First-principles data

HfSi3C4 (space group P-4m2) / r²SCAN / crystallographic density D_x 5.539 g/cm³ / average nearest-neighbor distance 1.935 Å / a-axis length 3.187 Å / unit-cell parameter c 9.171 Å / Hf-site bond length averaged over the 4 nearest neighbours 2.122 Å
SrIrGa3 (space group I4mm) / r²SCAN / crystallographic density D_x 7.975 g/cm³ / average nearest-neighbor distance 2.631 Å / a-axis length 4.398 Å / unit-cell parameter c 10.53 Å / Ir-site bond length averaged over the 5 nearest neighbours 2.485 Å
NaSrP (space group F-43m) / r²SCAN / crystallographic density D_x 2.701 g/cm³ / average nearest-neighbor distance 3.046 Å / a-axis length 7.035 Å / P-site bond length averaged over the 8 nearest neighbours 3.046 Å
Ca6CuAu2Bi3 (space group Immm) / r²SCAN / crystallographic density D_x 6.796 g/cm³ / average nearest-neighbor distance 3.247 Å / a-axis length 5.339 Å / length of lattice vector b 7.560 Å / unit-cell parameter c 16.04 Å / Au–neighbour distance averaged over the 8 closest atoms 3.268 Å
Y2NiGe (space group Amm2) / r²SCAN / crystallographic density D_x 5.920 g/cm³ / average nearest-neighbor distance 2.752 Å / a-axis length 4.107 Å / length of lattice vector b 3.942 Å / unit-cell parameter c 10.71 Å / Ni-site bond length averaged over the 9 nearest neighbours 2.885 Å
TaNbGaB (space group Cm) / r²SCAN / crystallographic density D_x 9.806 g/cm³ / average nearest-neighbor distance 2.376 Å / a-axis length 13.88 Å / length of lattice vector b 3.173 Å / unit-cell parameter c 5.499 Å / lattice angle β of the conventional cell 97.61 °
GeSi4C (space group Imm2) / r²SCAN / crystallographic density D_x 3.197 g/cm³ / average nearest-neighbor distance 2.184 Å / a-axis length 3.597 Å / length of lattice vector b 3.655 Å / unit-cell parameter c 15.56 Å / Ge-site bond length averaged over the 2 nearest neighbours 2.137 Å
NaRhS2 (space group R-3m) / HSE06 / crystallographic density D_x 3.762 g/cm³ / average nearest-neighbor distance 2.431 Å / a-axis length 3.591 Å / unit-cell parameter c 22.54 Å / Na-site bond length averaged over the 2 nearest neighbours 2.591 Å
VAsO5 (space group P4/nmm) / HSE06+D3 / crystallographic density D_x 3.806 g/cm³ / a-axis length 6.382 Å / As-site bond length averaged over the 4 nearest neighbours 1.686 Å
Al4P3As (space group R-3m) / PBEsol / crystallographic density D_x 3.474 g/cm³ / average nearest-neighbor distance 2.516 Å / a-axis length 3.581 Å / unit-cell parameter c 35.62 Å / Al-site bond length averaged over the 6 nearest neighbours 2.546 Å
LaTiPt2Ga (space group I-4m2) / r²SCAN / crystallographic density D_x 10.76 g/cm³ / average nearest-neighbor distance 2.723 Å / a-axis length 4.122 Å / unit-cell parameter c 11.75 Å / Pt-site bond length averaged over the 5 nearest neighbours 2.621 Å
RbAgZnO2 (space group I4mm) / HSE06 / crystallographic density D_x 5.002 g/cm³ / average nearest-neighbor distance 2.101 Å / a-axis length 3.558 Å / unit-cell parameter c 15.25 Å / Ag-site bond length averaged over the 5 nearest neighbours 2.631 Å
Mg8NiRh3 (space group C2/m) / r²SCAN / crystallographic density D_x 4.612 g/cm³ / average nearest-neighbor distance 2.652 Å / a-axis length 8.869 Å / length of lattice vector b 8.865 Å / unit-cell parameter c 5.599 Å / lattice angle β of the conventional cell 113.2 °
WPtNi (space group P4/nmm) / r²SCAN / crystallographic density D_x 17.35 g/cm³ / average nearest-neighbor distance 2.604 Å / a-axis length 2.724 Å / unit-cell parameter c 11.29 Å / Ni-site bond length averaged over the 12 nearest neighbours 2.604 Å
ordered P2Se0.5Te2.5 (space group C2/m) / r²SCAN / crystallographic density D_x 5.290 g/cm³ / average nearest-neighbor distance 2.566 Å / a-axis length 17.96 Å / length of lattice vector b 3.832 Å / unit-cell parameter c 7.819 Å / lattice angle β of the conventional cell 101.1 °
Au3Si (space group I4/mcm) / PBEsol / crystallographic density D_x 15.44 g/cm³ / average nearest-neighbor distance 2.624 Å / a-axis length 5.628 Å / unit-cell parameter c 8.404 Å / average Au-site bond length (first coordination sphere) 2.916 Å
KAu2P2 (space group I4/mmm) / r²SCAN / crystallographic density D_x 8.289 g/cm³ / average nearest-neighbor distance 2.601 Å / a-axis length 4.460 Å / unit-cell parameter c 9.969 Å / Au-site bond length averaged over the 4 nearest neighbours 2.628 Å
WSTe (space group F-43m) / r²SCAN / crystallographic density D_x 8.387 g/cm³ / average nearest-neighbor distance 2.529 Å / a-axis length 10.29 Å / W-site bond length averaged over the 3 nearest neighbours 2.368 Å
bixbyite In2O3 (space group Ia-3), +1.2% biaxial strain in the (001) plane / r²SCAN / crystallographic density D_x 6.956 g/cm³ / average nearest-neighbor distance 2.148 Å / shortest In–neighbor distance in the first coordination shell 2.143 Å / longest In–X distance (X = first-shell neighbor) 2.238 Å / ε_zz (z normal to the (001) plane) -1.206 %; vs measured: unstrained In2O3 (D5_3, Ia-3): density 7.179 g/cm³
Hf3Se2Te4 (space group P-3m1) / rVV10 / crystallographic density D_x 7.558 g/cm³ / average nearest-neighbor distance 2.848 Å / a-axis length 3.925 Å / unit-cell parameter c 19.83 Å / Hf-site bond length averaged over the 6 nearest neighbours 2.848 Å
KInP2S6 (space group Imm2) / r²SCAN / crystallographic density D_x 2.630 g/cm³ / average nearest-neighbor distance 2.281 Å / a-axis length 7.019 Å / length of lattice vector b 9.016 Å / unit-cell parameter c 8.147 Å / In–neighbour distance averaged over the 13 closest atoms 3.560 Å
MgCdO2 (space group R3m) / r²SCAN / crystallographic density D_x 5.020 g/cm³ / average nearest-neighbor distance 2.022 Å / a-axis length 3.370 Å / unit-cell parameter c 17.02 Å / minimum nearest-neighbour distance for Cd 2.166 Å
FrAu3S2 (space group P-3m1) / r²SCAN / crystallographic density D_x 7.861 g/cm³ / average nearest-neighbor distance 2.584 Å / a-axis length 6.385 Å / unit-cell parameter c 5.253 Å / Au-site bond length averaged over the 2 nearest neighbours 2.325 Å
ordered Zn0.5Cd0.5S0.5Se0.5 (space group Pmm2) / r²SCAN / crystallographic density D_x 5.005 g/cm³ / average nearest-neighbor distance 2.436 Å / a-axis length 4.029 Å / length of lattice vector b 4.079 Å / unit-cell parameter c 5.829 Å / Zn-site bond length averaged over the 4 nearest neighbours 2.414 Å
PbSn2Te3 (space group P-3m1) / PBEsol / crystallographic density D_x 7.183 g/cm³ / average nearest-neighbor distance 3.159 Å / a-axis length 4.483 Å / unit-cell parameter c 10.99 Å / Te-site bond length averaged over the 6 nearest neighbours 3.171 Å
Au2CdGeTe4 (space group I-4) / r²SCAN / crystallographic density D_x 7.154 g/cm³ / average nearest-neighbor distance 2.698 Å / a-axis length 6.325 Å / unit-cell parameter c 12.64 Å / Au–neighbour distance averaged over the 4 closest atoms 2.735 Å
PbMg3Se2Te2 (space group Amm2) / r²SCAN / crystallographic density D_x 4.592 g/cm³ / average nearest-neighbor distance 2.683 Å / a-axis length 4.394 Å / length of lattice vector b 9.992 Å / unit-cell parameter c 11.42 Å / Mg-site bond length averaged over the 4 nearest neighbours 2.716 Å
Sr5Ca3N4Se (space group Cm) / HSE06 / crystallographic density D_x 3.456 g/cm³ / average nearest-neighbor distance 2.524 Å / a-axis length 13.25 Å / length of lattice vector b 7.716 Å / unit-cell parameter c 8.258 Å / lattice angle β of the conventional cell 127.9 °
WTaMo4 (space group Cmmm) / r²SCAN / crystallographic density D_x 12.95 g/cm³ / average nearest-neighbor distance 2.738 Å / a-axis length 4.487 Å / length of lattice vector b 9.531 Å / unit-cell parameter c 4.490 Å / W-site bond length averaged over the 8 nearest neighbours 2.760 Å
MgPdTe (space group F-43m) / PBEsol / crystallographic density D_x 6.781 g/cm³ / average nearest-neighbor distance 2.739 Å / a-axis length 6.325 Å / Pd-site bond length averaged over the 8 nearest neighbours 2.739 Å
ordered Sc0.2In0.8N (space group I-4m2) / r²SCAN / crystallographic density D_x 6.208 g/cm³ / average nearest-neighbor distance 2.145 Å / a-axis length 3.526 Å / unit-cell parameter c 24.71 Å / In-site bond length averaged over the 4 nearest neighbours 2.166 Å
Bi2SnTe (space group I-42d) / r²SCAN / crystallographic density D_x 6.378 g/cm³ / average nearest-neighbor distance 3.068 Å / unit-cell parameter c 16.10 Å / Bi-site bond length averaged over the 4 nearest neighbours 3.069 Å